## Cu–F bond cleavage on electron attachment to gas-phase CuF giving F⁻ and neutral Cu
CCSD(T)//ωB97X-D3(BJ) results
remark: not checked against measurements
thermochemical onset at 0 K: 0.91 eV

## gas-phase dissociative ionization e⁻ + BH(NEtMe) → B(NEtMe)⁺ + H + 2 e⁻
CCSD(T)//ωB97X-D3(BJ) results
remark: not checked against measurements
thermochemical onset at 0 K: 11.05 eV

## the gas-phase ion-pair formation e⁻ + SeCl(OEt) → SeCl⁻ + OEt⁺ (rearranged) + e⁻
B2GP-PLYP-D3(BJ)//ωB97X-D3(BJ) results
remark: not checked against measurements
thermochemical onset at 0 K: 6.25 eV

## gas-phase dissociative ionization e⁻ + ZnCpEt → ZnCp⁺ + C2H5 + 2 e⁻
ωB97M-V//ωB97X-D3(BJ) results
remark: not checked against measurements
thermochemical onset at 0 K: 10.29 eV

## electron-impact dissociative attachment of TiCl2I gas forming TiClI and Cl⁻
ωB97M-V//ωB97X-D3(BJ) results
remark: not checked against measurements
thermochemical onset at 0 K: 0.71 eV

## gas-phase ion-pair formation e⁻ + SnMe2(OH)2 → SnMe(OH)2⁺ + CH3⁻ + e⁻
PBE0-D3(BJ)//ωB97X-D3(BJ) results
remark: not checked against measurements
thermochemical onset at 0 K: 10.08 eV

## the gas-phase dissociative ionization e⁻ + TaFCl3 → TaFCl2⁺ + Cl + 2 e⁻
CCSD(T)//ωB97X-D3(BJ) results
remark: not checked against measurements
thermochemical onset at 0 K: 11.96 eV

## gas-phase dissociative ionization e⁻ + Ir(Me-amd)(C2H4)2 → Ir(C2H4)2⁺ + Me-amd + 2 e⁻, Me-amd: N,N'-dimethylacetamidinato
B2GP-PLYP-D3(BJ)//ωB97X-D3(BJ) results
remark: not checked against measurements; a ground state's spin is unsure
thermochemical onset at 0 K: 11.22 eV

## appearance of H⁺ from gaseous CoH(CO)4 under electron impact (co-products: Co(CO)4 + 2 e⁻)
B2GP-PLYP-D3(BJ)//ωB97X-D3(BJ) results
remark: not checked against measurements; the double hybrid and the other functionals disagree; spin-contaminated
thermochemical onset at 0 K: 17.55 eV

## the gas-phase dissociative ionization e⁻ + 1-C6H12 → CH3CH2CHCH2CHCH2⁺ + H + 2 e⁻, parent molecule: 1-hexene
CCSD(T)//ωB97X-D3(BJ) results
thermochemical onset at 0 K: 10.96 eV

## gas-phase ion-pair formation e⁻ + BCl2(NEtMe) → BCl2⁻ + NEtMe⁺ (rearranged) + e⁻
PBE0-D3(BJ)//ωB97X-D3(BJ) results
remark: not checked against measurements
thermochemical onset at 0 K: 9.27 eV

## gas-phase dissociative electron attachment e⁻ + ZrPhCl3 → ZrPhCl2 + Cl⁻
r2SCAN-D4//ωB97X-D3(BJ) results
remark: not checked against measurements
thermochemical onset at 0 K: 1.55 eV

## reaction TaH2F(g) + e⁻ → TaHF⁻(g) + H(g)
ωB97M-V//ωB97X-D3(BJ) results
remark: not checked against measurements
thermochemical onset at 0 K: 2.18 eV

## electron-induced cleavage of a free Ru(CO)3(PH3) molecule into neutral Ru(CO)2(PH3), the CO⁺ fragment ion and 2 outgoing electrons
ωB97M-V//ωB97X-D3(BJ) results
remark: not checked against measurements
thermochemical onset at 0 K: 15.89 eV

## the gas-phase dissociative ionization e⁻ + AlMe2F → AlMe2 + F⁺ + 2 e⁻
ωB97M-V//ωB97X-D3(BJ) results
remark: not checked against measurements
thermochemical onset at 0 K: 24.40 eV

## reaction S2F2(g) + e⁻ → SSF⁺(g) + F(g) + 2e⁻, parent molecule: disulfur difluoride
CCSD(T)//ωB97X-D3(BJ) results
remark: not checked against measurements
thermochemical onset at 0 K: 12.26 eV

## the gas-phase dissociative electron attachment e⁻ + SF5Br → SF4Br⁻ + F
ωB97M-V//ωB97X-D3(BJ) results
remark: not checked against measurements
thermochemical onset at 0 K: -0.60 eV

## VBr(g) + e⁻ → V⁻(g) + Br(g)
CCSD(T)//ωB97X-D3(BJ) results
remark: not checked against measurements; includes a large, rough spin-orbit shift
thermochemical onset at 0 K: 3.17 eV

## gas-phase dissociative electron attachment e⁻ + GaMe2(tBu) → GaMe(tBu)⁻ + CH3
B2GP-PLYP-D3(BJ)//ωB97X-D3(BJ) results
remark: not checked against measurements
thermochemical onset at 0 K: 2.06 eV

## gas-phase ion-pair formation e⁻ + Si(iPr)F2 → SiF2⁻ + iPr⁺ + e⁻
ωB97M-V//ωB97X-D3(BJ) results
remark: not checked against measurements
thermochemical onset at 0 K: 8.34 eV

## the gas-phase dissociative ionization e⁻ + TeCl(OMe) → TeCl⁺ + OCH3 + 2 e⁻
ωB97M-V//ωB97X-D3(BJ) results
remark: not checked against measurements
thermochemical onset at 0 K: 11.02 eV

## gas-phase dissociative ionization e⁻ + GaCl(NMe3) → Ga(NMe3)⁺ + Cl + 2 e⁻
r2SCAN-D4//ωB97X-D3(BJ) results
remark: not checked against measurements
thermochemical onset at 0 K: 9.67 eV

## gas-phase dissociative ionization e⁻ + RhCp(CO)(PH3) → RhCp(PH3)⁺ + CO + 2 e⁻
B2GP-PLYP-D3(BJ)//ωB97X-D3(BJ) results
remark: not checked against measurements
thermochemical onset at 0 K: 8.86 eV

## gas-phase dissociative electron attachment e⁻ + GaMeCl → GaCl + CH3⁻
r2SCAN-D4//ωB97X-D3(BJ) results
remark: not checked against measurements
thermochemical onset at 0 K: 1.00 eV

## appearance of F⁺ from gaseous OsF4 under electron impact (co-products: OsF3 + 2 e⁻)
PBE0-D3(BJ)//ωB97X-D3(BJ) results
remark: not checked against measurements; a ground state's spin is unsure
thermochemical onset at 0 K: 21.74 eV

## the gas-phase ion-pair formation e⁻ + SiHFBr2 → SiHBr2⁺ + F⁻ + e⁻
B2GP-PLYP-D3(BJ)//ωB97X-D3(BJ) results
remark: not checked against measurements
thermochemical onset at 0 K: 10.67 eV

## gas-phase dissociative ionization e⁻ + BF3(SMe2) → BF3⁺ + Me2S + 2 e⁻
CCSD(T)//ωB97X-D3(BJ) results
remark: not checked against measurements
thermochemical onset at 0 K: 16.00 eV

## gas-phase dissociative electron attachment e⁻ + HfCl2(OtBu) → HfCl2 + OtBu⁻
PBE0-D3(BJ)//ωB97X-D3(BJ) results
remark: not checked against measurements
thermochemical onset at 0 K: 3.68 eV

## GaCl2⁻ + OH channel of dissociative attachment to GaCl2(OH) in the gas phase
PBE0-D3(BJ)//ωB97X-D3(BJ) results
remark: not checked against measurements
thermochemical onset at 0 K: 1.08 eV

## dissociative electron ionisation of an isolated MnCl molecule (products: Mn, Cl⁺, 2 e⁻)
PBE0-D3(BJ)//ωB97X-D3(BJ) results
remark: not checked against measurements
thermochemical onset at 0 K: 16.72 eV

## the gas-phase ion-pair formation e⁻ + Mo(C4H6)(CO) → Mo(C4H6)⁻ + CO⁺ + e⁻, ligand: butadiene
CCSD(T)//ωB97X-D3(BJ) results
remark: not checked against measurements; some of this molecule's thresholds have a large triples correction; a ground state's spin is unsure
thermochemical onset at 0 K: 15.48 eV

## the gas-phase dissociative ionization e⁻ + GaHFCl → GaHCl + F⁺ + 2 e⁻
PBE0-D3(BJ)//ωB97X-D3(BJ) results
remark: not checked against measurements
thermochemical onset at 0 K: 22.70 eV